Formula; Symmetry; System; Functional; Remark; Result
CdHgZnS3; P3m1; -; PBEsol; -; calculated E_gap 0.47 eV
YSc7N8; R-3m; -; SevenNet-0 (machine-learned potential); -; bulk modulus B 184 GPa
Mn6Fe3Co2Ni; Cm; (001) plane strained biaxially by +0.5%; r2SCAN+rVV10; -; calculated E_gap 0.00 eV
SiH4; C2/c; -; r2SCAN+D3(BJ); -; "hole effective mass m_h* harmonically averaged over directions 1.337 m₀; 50th-percentile optical transition energy 9.078 eV"
CsVCl6; R-3m; -; HISS; -; mean atomic volume 31.3 Å3/atom
CdZnSnSe4; I-4; -; PET-OMat-S (machine-learned potential); -; lowest ω_opt(Γ) (< 0 if imaginary) 56.24 cm^-1
AgCu2Ru5; Cm; -; PET-OMat-S (machine-learned potential); -; mean atomic volume 13.9 Å3/atom
ScCo2; Fd-3m; spins ferromagnetic; LDA; -; "DOS within ~0.2 eV of E_F 1.261 states/eV per atom; maximum local spin moment 0.002 Bohr magnetons"
C7H8N4S; P2_1; 1 GPa; DD-RSH-CAM; -; calculated smallest valence-to-conduction band gap at the same k-point 5.320 eV
ZrPt2Se6; C2/m; (001) plane strained biaxially by -1.2%; PET-MAD-S 1.6+D3(BJ) (machine-learned potential); -; "strain energy 1.635 meV atom⁻¹; average of the two in-plane principal stresses (tension taken as positive) -0.983 GPa"
ordered HgS0.25Te0.75; P-43m; -; Stillinger-Weber (force field); -; "Hill shear modulus 15.90 GPa; Hill Young's modulus E_H 42.90 GPa; C11 63.11 GPa; C12 39.39 GPa; C44 19.36 GPa; Voigt-Reuss-Hill Poisson ratio ν_VRH 0.349"
ordered Hg0.375Zn0.625S0.75Te0.25; P3m1; -; revPBE0; -; calculated smallest valence-to-conduction band gap at the same k-point 1.296 eV
H4SnNCl3; R3; -; TPSSh; -; calculated E_gap 3.30 eV
cubic NbC; -; (110) plane strained biaxially by +0.8%; PBEsol; -; "DOS within ~0.2 eV of E_F 0.364 states/eV per atom; Fermi-surface average of v_F 8.067 10⁵ m/s; strain energy 2.818 meV atom⁻¹; average of the two in-plane principal stresses (tension taken as positive) 5.161 GPa"
KScSiSe2S2; P21; -; MACE-MPA-0 (machine-learned potential); -; lowest ω_opt(Γ) (< 0 if imaginary) 54.04 cm^-1
SnNb2O6; C2/c; +4.5% biaxial strain in the (001) plane, other dimensions held; r2SCAN; doubtful; strain energy 39.88 meV atom⁻¹
Mo2As2P; Imm2; Imm2 order with 30% unlike pairs; revTPSS; doubtful: it includes the strain energy of another functional's geometry; E_f -0.30 eV per atom
ordered Cd0.6Zn0.4S0.2Te0.8; Cm; 2 GPa; HSE06; -; effective mass of electrons 0.12 m₀
PbMnWO6; P312; -; r2SCAN; -; bulk modulus B 111 GPa
CdHg3Zn4Se8; P3m1; +0.8% biaxial strain in the (10-10) plane; Stillinger-Weber (force field); -; mean atomic volume 25.5 Å3/atom
Zr2Ru3PdSi2Ge; Amm2; -; HSEsol; -; calculated E_gap 0.00 eV
Hf2VCr2N5; R3m; -; SevenNet-l3i5 (machine-learned potential); -; E_f -1.06 eV per atom
HfS3; P21/m; +3% uniaxial strain along [100], other dimensions held; LDA; -; "hole effective mass m_h* harmonically averaged over directions 0.726 m₀; strain energy 6.625 meV atom⁻¹; σ_uniaxial (tensile > 0) 3.571 GPa"
MnCo8; I4/mmm; -; PBEsol; -; E_f 0.06 eV per atom